Calculated properties

Formula & Symmetry & System & Functional & Remark & Result \\
\hline
PdIn2 & P4/nmm, #129 & - & mBEEF & - & DOS near EF (about ±0.2 eV) 0.253 states/eV per atom \\
PbClI & Pnma, #62 & - & rVV10 & - & calculated band-gap energy 2.56 eV \\
Ta2NbRu6Pt3 & C2/m & at 8 GPa & HSEsol & - & calculated band-gap energy 0.00 eV \\
HfTaNi4Si4 & Cmmm, #65 & - & optB88-vdW & - & atomic volume 13.3 Å³/atom \\
HgGaAlS3Se & P1, #1 & - & r²SCAN & - & maximum first-shell bond length around mercury 2.638 Å \\
BiMoN3 & Cmcm & - & AM05 & doubtful: the gap is so narrow that the bands may be crossed or inverted & calculated direct gap Eg,dir 0.984 eV \\
Cu2CaGeTe4 & I-42m & - & HSE & - & unit cell dimension a 6.563 Å; unit-cell parameter c 11.38 Å; ρ 5.082 g/cm^3; average nearest-neighbor distance 2.668 Å; shortest Ge nearest-neighbour distance 2.599 Å; maximum first-shell bond length around germanium 2.599 Å \\
AgAuC2N2S2 & Pmn21, #31 & - & HSE & - & ΔHf 0.32 eV atom⁻¹ \\
Si4CGe3 & P-4m2 & - & HSE & - & DOS near EF (about ±0.2 eV) 0.015 states/eV per atom \\
Ca2InIO6 & R3, #146 & - & GGA-PBEsol & - & me* 0.96 m_e \\
Zn6S3TeSe2 & C2 & - & GGA-PBEsol & - & average ε∞ 7.099; directionally averaged long-wavelength refractive index 2.664 \\
WRuIr2 & P4/mmm, #123 & - & GGA-PBEsol & - & Debye temperature derived from elastic moduli 474.3 K \\